Calculated properties

* two-atom system of uncharged Ge and Zr in free space, in the lowest electronic state located: scalar-relativistic r²SCAN HOMO energy at 0.7 Å -4.23 eV, HOMO energy at 0.8 Å -4.36 eV, HOMO energy at 0.9 Å -4.41 eV, HOMO energy at 1 Å -3.90 eV, HOMO energy at 1.1 Å -3.41 eV, HOMO energy at 1.2 Å -3.00 eV
* two-atom system of uncharged Cl and Ta in free space, in the lowest electronic state located: scalar-relativistic r²SCAN HOMO energy at 0.3 Å -3.45 eV, HOMO energy at 0.35 Å -3.88 eV, HOMO energy at 0.4 Å -3.42 eV, HOMO energy at 0.45 Å -4.07 eV, HOMO energy at 0.5 Å -4.04 eV, HOMO energy at 0.6 Å -4.04 eV
* an isolated pair of neutral Cl and Re atoms, lowest electronic state found: scalar-relativistic r²SCAN HOMO energy at 0.3 Å -4.54 eV, HOMO energy at 0.35 Å -4.49 eV, HOMO energy at 0.4 Å -5.26 eV, HOMO energy at 0.45 Å -5.22 eV, HOMO energy at 0.5 Å -5.39 eV, HOMO energy at 0.6 Å -5.07 eV
* two-atom system of uncharged Ti and Kr in free space, in the lowest electronic state located: scalar-relativistic r²SCAN HOMO energy at 2 Å -2.53 eV, HOMO energy at 2.2 Å -2.52 eV, HOMO energy at 2.4 Å -2.56 eV, HOMO energy at 2.6 Å -2.60 eV, HOMO energy at 2.8 Å -2.65 eV, HOMO energy at 3 Å -2.69 eV
* two-atom system of uncharged Mo and I in free space, in the lowest electronic state located: scalar-relativistic r²SCAN HOMO energy at 1.4 Å -4.17 eV, HOMO energy at 1.5 Å -4.01 eV, HOMO energy at 1.6 Å -4.28 eV, HOMO energy at 1.8 Å -4.22 eV, HOMO energy at 2 Å -4.38 eV, HOMO energy at 2.2 Å -4.64 eV
* an isolated pair of neutral Cu and La atoms, lowest electronic state found: scalar-relativistic r²SCAN HOMO energy at 2.2 Å -3.09 eV
* two-atom system of uncharged He and Zr in free space, in the lowest electronic state located: scalar-relativistic r²SCAN HOMO energy at 0.7 Å -4.16 eV, HOMO energy at 0.8 Å -4.17 eV, HOMO energy at 0.9 Å -4.13 eV, HOMO energy at 1 Å -4.07 eV, HOMO energy at 1.1 Å -2.80 eV, HOMO energy at 1.2 Å -2.89 eV
* two-atom system of uncharged Be and Ca in free space, in the lowest electronic state located: scalar-relativistic r²SCAN HOMO energy at 2.2 Å -3.47 eV, HOMO energy at 2.4 Å -3.23 eV, HOMO energy at 2.6 Å -3.03 eV, HOMO energy at 2.8 Å -3.53 eV